Calculated properties

Within r2SCAN, a Ca_Hf center in monoclinic hafnium dioxide (ground-state structure at each charge state q) (remark: a doubtful state; not checked against measurements) is found to have a lowest principal value of the elastic dipole (positive if it expands the crystal) (charge 0) of 0.0 eV, a middle principal value of the elastic dipole (positive if it expands the crystal) (charge 0) of 9.5 eV and a highest principal value of the elastic dipole (positive if it expands the crystal) (charge 0) of 17.5 eV.